Simulation summary

Crystal, Space group, System, experiment, Method, Result
La3Ni3Bi, P63/m, -, -, r2SCAN+rVV10, average energy of a set of vacancies 1.84 eV
As2Ga2Mg (10-14) surface, R-3m, -, -, DFT (r2SCAN), work function φ 4.02 eV
InRh6Ti5, P2/m, -, -, r2SCAN+rVV10, G-modulus 74 GPa; tensile modulus 199 GPa
brownmillerite In2O5Sr2, Ima2, -, -, "r2SCAN+rVV10, averaged at 300 K", direction-averaged hole mass 0.76 m0
NbO48Sr24W7, P-1, -, -, r2SCANh, mass per unit volume 6.18 g/cm^3; energy above the convex hull of competing phases 14 meV per atom
Ni4PdPt3, P4mm, -, -, DFT (r2SCAN), B0 224 GPa
C4ClO12Zr32, Cm, no spin, -, DFT (r2SCAN), mean atomic volume 16.3 Å^3/atom
Cl4MnTl2 (116) surface, I4/mmm, -, -, r2SCAN+rVV10, surface energy 0.32 J/m2
RuSc2Zn3, R-3m, -, -, r2SCAN+rVV10, mean atomic volume 16.0 Å^3/atom
BaRhSn4, Cmcm, -, -, DFT (r2SCAN), heat of formation -0.51 eV per atom
LaSi2, P6/mmm, -, "LaSi2 (tetragonal, ThSi2 type, I41/amd): density 5 g/cm³", DFT (r2SCAN), mass per unit volume 4.98 g/cm^3; energy above the convex hull of competing phases 33 meV per atom; cohesive energy of the solid 5.09 eV per atom; total density of states (TDOS) at EF 0.69 per eV per atom
ordered In0.75Ga0.25Sb (110) surface, P-43m, -, -, r2SCAN+rVV10, surface energy 0.57 J/m2